{"formula": "In0.625Al0.375As0.5625Sb0.4375–GaSb heterointerface on GaSb(001)", "xc": "HSE06+SOC", "CBO (second layer relative to the first layer) [eV]": 0.251, "VBO (first layer relative to the second layer) [eV]": -0.426, "calculated band gap Eg of the first layer [eV]": 0.764, "calculated band gap Eg of the second layer [eV]": 0.589}
{"formula": "SrTiN2 (001) (P4/nmm) on CdSe (100) (F-43m)", "xc": "r2SCAN+rVV10 with HSE06 band edges", "VBO (film relative to the substrate) [eV]": 0.72, "CBO (film relative to the substrate) [eV]": 1.24}
{"formula": "Ru (0001) in contact with BeO (11−20)", "xc": "r2SCAN+rVV10 with HSE06 band edges", "ΦBn [eV]": 5.32}
{"formula": "Si (100) contacted by NiSi, with interfacial Zr", "xc": "DFT (r2SCAN)", "interfacial energy γ [J m⁻²]": 1.06}
{"formula": "CdSe (0001) contacted by Os", "xc": "DFT (r2SCAN)", "interfacial energy γ [J m⁻²]": 1.70}
{"formula": "S incorporated on the As sublattice at the Al0.5Ga0.5As-on-GaAs(001) interface", "case": "1.56×10¹⁴/cm²", "xc": "hybrid DFT (HSE06)", "ΔE (substituting for As in bulk GaAs, relative to the main interface site) [eV]": 0.16, "energy change on moving the impurity from the main interface site to the As site in the first atomic layer of GaAs [eV]": 0.08, "E_rel (As site, Al0.5Ga0.5As atomic layer 2, main interface site = 0) [eV]": 0.00, "ΔE (substituting for As in bulk Al0.5Ga0.5As, relative to the main interface site) [eV]": -0.01}
{"formula": "TaSi2 (10-11) (P6_422) on top of ZnGa2S4 (100) (I-4)", "xc": "r2SCAN+rVV10", "closest atomic contact across the interface [Å]": 2.27, "interface dipole [eV]": -1.09}
{"formula": "YSi2 (11-20) (P6/mmm) on top of CaZn2As2 (0001) (P-3m1)", "xc": "r2SCAN+rVV10", "remark": "this method failed a lab check: work of separation", "ideal work of separation [J m⁻²]": 1.33}
{"formula": "Sr2ZnN2 (110) (I4/mmm) on top of CdSe (11-20) (P6_3mc)", "xc": "r2SCAN+rVV10", "ideal work of separation [J m⁻²]": 0.84, "closest atomic contact across the interface [Å]": 2.30, "interface dipole [eV]": -2.09}
{"formula": "Rh (001) in contact with tetragonal zirconia-structured ZrO2 (001)", "xc": "r2SCAN+rVV10", "remark": "this method failed a lab check: a work of adhesion's change between two substrates", "ideal work of separation [J m⁻²]": 1.79, "W_adh (upper limit 2 × metal surface energy) [J m⁻²]": 1.79, "θc [deg]": 115}
{"formula": "c-BN (110) contacted by TaRu", "xc": "r2SCAN with HSE06 band edges", "remark": "this method failed its lab check", "ΦBn [eV]": 3.13, "ΦBp [eV]": 2.65}
{"formula": "a-Sn0.6Zr0.4O2/4H-SiC", "xc": "r2SCAN with hybrid band edges", "remark": "a learned potential made the glass", "VBO (semiconductor relative to the insulator) [eV]": 1.989}